Calculated properties

We ran DFT-r2SCAN on Ta3NbC4 (P-6m2) and found that its average volume per atom is 11.1 Å3/atom.
When RbCu2TaTe4 (Ama2) is calculated with r²SCAN+rVV10, the bulk modulus is 24 GPa.
We ran DFT-r2SCAN on ErV2Al20 (Fd-3m) and found that its bulk modulus is 102 GPa.
We ran DD-r²SCANH with spin-orbit coupling on Cd2SeS (P3m1) and found that its theoretical band gap Eg is 2.03 eV.
When Li4Zr3O8 (P2/c) is calculated with DFT-HSE06, the theoretical band gap Eg is 5.42 eV.
When HgZnS2 (R3m) is calculated with r²SCAN+rVV10, the average volume per atom is 22.3 Å3/atom.
When the BaPdGe2 (001) surface (Pmmn) is calculated with the study of adsorption in BEEF-vdW (on RPBE's structures), the BEEF-vdW error estimate for E_ads(C) is 0.31 eV, the standard deviation σ_BEEF of the binding energy of adsorbed CH3 is 0.22 eV and the σ_BEEF-vdW(ΔE_ads(C) − ΔE_ads(CH3)) is 0.32 eV.
We ran r²SCAN+rVV10 on AgCuHgSnSe4 (I-4) and found that its bulk modulus is 57 GPa.
When YPtGa (Pnma) is calculated with DFT-r2SCAN, the D_calc is 10.07 g/cm3, the energy above the lowest-energy combination of other phases is -74 meV atom⁻¹, the atomization energy per atom is 5.42 eV per atom and the total DOS at the Fermi energy is 0.52 per eV per atom.
When Ti3NbGe2C2 (P3m1) is calculated with DFT-r2SCAN, the D_calc is 6.23 g/cm3, the energy above the lowest-energy combination of other phases is 19 meV atom⁻¹, the atomization energy per atom is 6.25 eV per atom and the total DOS at the Fermi energy is 0.46 per eV per atom.
We ran r²SCAN+rVV10 on CdZn2O3 (Cc) and found that its average volume per atom is 13.0 Å3/atom.
When the (101) surface of Zn2SnSiAs4 (I-4) is calculated with r²SCAN+rVV10, the specific surface energy is 0.87 J/m².
We ran DFT-r2SCAN on NbSbO5 (C2/c) and found that its D_calc is 5.72 g/cm3, its energy above the lowest-energy combination of other phases is 23 meV atom⁻¹ and its atomization energy per atom is 5.47 eV per atom.
When neon at an interstitial site (Ne_i) in Pd6Ag3Te (P21/m) is calculated with DFT-r2SCAN, the ΔV on adding one Ne atom is 23.6 Å3 and the Δμ_tot of the cell upon incorporation of a single Ne atom is 0.00 μ_B.
We ran DFT-r2SCAN on MoCoP (Pnma) and found that its D_calc is 8.61 g/cm3, its energy above the lowest-energy combination of other phases is -84 meV atom⁻¹, its atomization energy per atom is 5.14 eV per atom and its total DOS at the Fermi energy is 0.36 per eV per atom.
We ran DFT-HSE06 on Gd4Mo4O11 (Pbam) and found that its theoretical direct band gap is 0.75 eV.
When La8Rh5Cu (I-4) is calculated with DFT-r2SCAN, the theoretical band gap Eg is 0.00 eV.
We ran DFT-r2SCAN on CaPbSnO3 (Pnma) (NSP calculation) and found that its average volume per atom is 18.9 Å3/atom.
We ran Slack's formula on r²SCAN's elastic constants on Mg16TeS15 (I-43m) and found that its Slack-model lattice thermal conductivity κL at room temperature is 0.9 W/m-K.
We ran DFT-r2SCAN on YPd5P (P4/mmm) and found that its bulk modulus is 154 GPa.
When Ag16SnGe7O24 (P1) is calculated with DFT-HSE06, the net spin moment is 0.00 μB per atom.
When Bi2FeGaO6 (R3) is calculated with DFT-r2SCAN, the theoretical band gap Eg is 1.76 eV.
When Zr(SO4)2 (Pnma) is calculated with G0W0 with the Bethe-Salpeter equation (from r²SCAN), the theoretical optical gap E_opt from G_0W_0 plus the Bethe-Salpeter equation is 5.62 eV, the lowest zero-momentum exciton energy EX (G0W0/BSE) is 5.63 eV and the theoretical excitonic binding energy entering the optical bandgap is 1.08 eV.
We ran DFT-r2SCAN on the CaMgPb (210) surface (Pnma) and found that its specific surface energy is 0.71 J/m².
We ran r²SCAN+rVV10 on Sn3Ge8VTe12 (Cm) and found that its D_calc is 6.16 g/cm3, its energy above the lowest-energy combination of other phases is 71 meV atom⁻¹ and its atomization energy per atom is 3.35 eV per atom.
When YRhSb (Pnma) (NSP calculation) is calculated with DFT-r2SCAN, the D_calc is 8.19 g/cm3, the atomization energy per atom is 5.15 eV per atom and the total DOS at the Fermi energy is 0.452 per eV per atom.
When Ti3VN4 (Pm-3m) is calculated with DFT-r2SCAN, the shear modulus is 202 GPa and the Young's modulus is 491 GPa.
When Ag16MgCd7Si8S32 (Cm) is calculated with r²SCANh, the theoretical band gap Eg is 2.25 eV.
When the Pd3S4 (210) surface (Fd-3m) is calculated with RPBE, the specific surface energy is 0.43 J/m².
When Ag2Al2Te3S (C2) is calculated with r²SCAN+rVV10, the net spin moment is 0.00 μB per atom.
We ran r²SCAN+rVV10 on the (010) surface of Na2Zn2Se3 (C2/c) and found that its specific surface energy is 0.41 J/m².
We ran DFT-HSE06 on MgZrO3 (I4/mcm) and found that its theoretical direct band gap is 3.59 eV, its theoretical band gap with SOC is 3.57 eV, its D_calc is 4.39 g/cm3 and its energy above the lowest-energy combination of other phases is 426 meV atom⁻¹.